Calculated properties

FeCo3Ge (Cmcm) / LDA (remark: doubtful: it includes the strain energy of another functional's geometry) / E_form -0.1 eV/atom